[r²SCAN+D3(BJ)] Hf2ZrTiPt4S16 in C2/m (remark: doubtful: the cell and its end members may not have kept one structure): energy of mixing from HfZrPt2S8 and HfTiPt2S8 in the P2/m structure = -0.374 meV/atom